Calculated properties

Formula; Space group; Method; Calculated electronic band gap [eV]
cesium lithium tin arsenide (Cs3Li2SnAs3); P-62m; HSE; 1.54
LaAcF6; Pm-3; HSE; 8.14
barium palladium silicide (Ba4Pd5Si3); R3; r²SCAN; 0.00
KNaB2C2N2H6; P-3m1; HSE; 7.00